Within PBEsol, Nb3NiSi3(10-1) surface in No. 12 (spin-paired calculation) is found to have a surface formation energy of 2.44 J/m^2.
Within r2SCAN+rVV10, the (20-1) surface of TiGeTe6 in C2/m is found to have a surface formation energy of 0.19 J/m^2.
Within r²SCAN, the (010) surface of Lu2Mo3O12 in C2/c is found to have a surface formation energy of 0.45 J/m^2.
The (110) surface plane of mercury ferrite (HgFe2O4) in No. 227 was studied in r2SCAN+U+rVV10, where its surface formation energy equals 1.38 J/m^2.
ScAu4(121) surface in No. 87 was studied in r²SCAN, where its surface formation energy equals 1.19 J/m^2.
Na2HgSiTe4(12-1) surface in No. 5 was studied in r2SCAN+rVV10, where its surface formation energy equals 0.32 J/m^2.
Within PBEsol, HfIrGe(112) surface in No. 62 is found to have a surface formation energy of 1.89 J/m^2.
Within r²SCAN, Sc2ZrN2(010) surface in No. 71 is found to have a surface formation energy of 1.44 J/m^2.
The (101) surface of NiRhGe in Pnma (no spin) was studied in r²SCAN, where its surface formation energy equals 1.91 J/m^2.
ScTi4N6(131) surface in No. 12 was studied in r²SCAN, where its surface formation energy equals 1.31 J/m^2.
B2CS(110) surface in No. 122 was studied in r2SCAN+rVV10, where its surface formation energy equals 1.95 J/m^2.
Within r2SCAN+rVV10, AlSbI6(210) surface in No. 11 is found to have a surface formation energy of 0.11 J/m^2.
Within r2SCAN+rVV10, ZrP2S7(110) surface in No. 70 is found to have a surface formation energy of 0.28 J/m^2.
Within r2SCAN+rVV10, In2BiSe(11-20) surface in No. 164 is found to have a surface formation energy of 0.36 J/m^2.
Mn9Ga7(201) surface in No. 99 was studied in r²SCAN, where its surface formation energy equals 1.43 J/m^2.
HfTi3N(100) surface in No. 12 was studied in r²SCAN, where its surface formation energy equals 2.08 J/m^2.
The (100) surface of Cu2SiS3 in Cmc21 was studied in r²SCAN, where its surface formation energy equals 0.26 J/m^2.
Within r²SCAN, SrMg7Cd24Te32(113) surface in No. 42 is found to have a surface formation energy of 0.40 J/m^2.
La6Ga11TaO28(110) surface in No. 5 was studied in r²SCAN, where its surface formation energy equals 1.16 J/m^2.
monoclinic barium bismuthate(111) surface in No. 12 was studied in r²SCAN, where its surface formation energy equals 0.63 J/m^2.
AgAlGeSe4(001) surface in No. 82 was studied in r²SCAN, where its surface formation energy equals 0.55 J/m^2.
Within r2SCAN+rVV10, Cu2BeGeTe4(100) surface in No. 82 is found to have a surface formation energy of 0.75 J/m^2.
Within r²SCAN, the (22-1) surface of Ba3Nd4O9 in Cc is found to have a surface formation energy of 0.82 J/m^2.
Y4Pt3Ga(110) surface in No. 25 was studied in r²SCAN, where its surface formation energy equals 1.17 J/m^2.
HfTi12Sn3O32(10-1) surface in No. 5 was studied in r²SCAN, where its surface formation energy equals 1.62 J/m^2.
AuCu3-type YPd3(111) surface was studied in PBEsol, where its surface formation energy equals 1.60 J/m^2.
beta-Ca3Al2N4(101) surface was studied in r2SCAN+rVV10, where its surface formation energy equals 1.34 J/m^2.
Within r²SCAN, Zr4AlN2(10-13) surface in No. 194 is found to have a surface formation energy of 1.81 J/m^2.
The (021) surface of TiAlSi in Cmcm was studied in r²SCAN, where its surface formation energy equals 1.73 J/m^2.
MoSBr(111) surface in No. 216 was studied in r²SCAN (remark: may be polar), where its surface formation energy equals 0.66 J/m^2.
The (31-1) surface of Cd2Sn2Sb3P in C2 was studied in r²SCAN, where its surface formation energy equals 0.44 J/m^2.
Within r²SCAN, Pb15ZnTe16(100) surface in No. 229 is found to have a surface formation energy of 0.21 J/m^2.